BEEF-vdW run on ordered Ag₂ZnSn₀.₅Ge₀.₅S₄ (space group P1, no. 1) finished: mean electron effective mass = 0.15 electron masses
BLYP run on ordered Cs₀.₅K₀.₅TaO₃ (space group Fm3̄m, no. 225) finished: mean electron effective mass = 0.40 electron masses
r²SCAN+rVV10 run on Ge₄SF₆ (space group R3, no. 146) finished: mean electron effective mass = 0.91 electron masses
HLE17 run on RbMg4SbBi2 (space group P4/mmm) finished: mean electron effective mass = 0.30 electron masses
r2SCAN meta-GGA run on ordered Cd₀.₂₅Zn₀.₇₅S₀.₂₅Se₀.₇₅ (space group Cm, no. 8) finished: mean electron effective mass = 0.13 electron masses
r²SCAN+D3(BJ) run on ZrVBr6 (space group P-31m) finished: mean electron effective mass = 1.04 electron masses
BLYP run on BaGaAlS₄ (barium gallium aluminum sulfide) (space group P4/nbm, no. 125) finished: mean electron effective mass = 0.43 electron masses
DFT-LDA run on K2Na2SeTe (space group P4mm) finished: mean electron effective mass = 0.22 electron masses
DFT (PBEsol) run on LuSi₂TaO₈ (space group I4̄m2, no. 119) finished: mean electron effective mass = 1.80 electron masses
optB88-vdW run on K₂Ca₂BiAs (potassium calcium bismuth arsenide) (space group P4mm, no. 99) finished: mean electron effective mass = 0.19 electron masses
r2SCAN meta-GGA run on In₃PAsSb (space group C222₁, no. 20) (remark: doubtful: the gap is so narrow that the bands may be inverted) finished: mean electron effective mass = 0.02 electron masses
TASK run on ordered Al₀.₅Ga₀.₅Sb₀.₇₅P₀.₂₅ (space group Cmm2, no. 35) finished: mean electron effective mass = 0.16 electron masses